Simulation summary

Task: estimate the PBEsol on r²SCAN geometries result for the Te PKA in Sb₂Te₃ (tetradymite structure, recoil atom with 6 Sb bonds, 140-atom supercell at 0 K, r2SCAN+rVV10 equilibrium lattice, kicked along [0.07 -1 0.93 0.13], 47° off the nearest bond, line of flight 1.9 Å from the Te atom 4.0 Å ahead, one trajectory, recoil energy 13.1 eV) (remark: not checked against measurements).
Answer: stored defect energy after relaxation 3.88 eV

Q: What does r2SCAN give for the As PKA in GaInAs₂ (CuAu-ordered zinc blende lattice, site with 2 Ga and 2 In neighbours, 144-atom simulation cell at 0 K, 11.9 eV recoil launched about 3° from [1̄1̄1̄] and 2° from the nearest bond direction, its line passing 0.1 Å from the In atom 2.6 Å in front, single trajectory) (remark: not checked against measurements)?
A: The stored defect energy after relaxation is 4.80 eV.

Q: What does r2SCAN give for the Ga PKA in GaSb (#216) (E_PKA = 8.29 eV, one run, T = 0 K, 144 atoms, CN = 4 (Sb), initial velocity ≈3° off [110] and 38° off the PKA→bonded neighbor vector, impact parameter b = 0.2 Å to Ga 4.3 Å ahead) (remark: not checked against measurements)?
A: The stored defect energy after relaxation is 4.07 eV.